{"formula": "Sr2NpTiO6", "sg": "C2/m", "xc": "r²SCAN+U", "theoretical VBM–CBM gap [eV]": 2.04}
{"formula": "Rb₂CaPbF₆", "sg": "Fm3̄m", "xc": "hybrid DFT (HSE06)", "theoretical VBM–CBM gap [eV]": 6.26}
{"formula": "Ca₅Ge₂As₆", "sg": "Pbam", "xc": "hybrid DFT (HSE06)", "theoretical VBM–CBM gap [eV]": 0.45}
{"formula": "FrAuH2", "sg": "R-3m", "xc": "r²SCAN+rVV10", "theoretical VBM–CBM gap [eV]": 3.54}
{"formula": "Sr2TmMoO6", "sg": "C2/m", "xc": "hybrid DFT (HSE06)", "remark": "4f levels left out", "theoretical VBM–CBM gap [eV]": 1.46}
{"formula": "Tb₂CuGe₄O₁₂", "sg": "P1̄", "xc": "hybrid DFT (HSE06)", "remark": "4f levels left out", "theoretical VBM–CBM gap [eV]": 4.43}
{"formula": "Ba₂In₂Sn", "sg": "C2/m", "xc": "DFT (r2SCAN)", "theoretical VBM–CBM gap [eV]": 0.00}
{"formula": "Rb₂CrPu₃O₁₂", "sg": "C2/m", "xc": "hybrid DFT (HSE06)", "theoretical VBM–CBM gap [eV]": 1.93}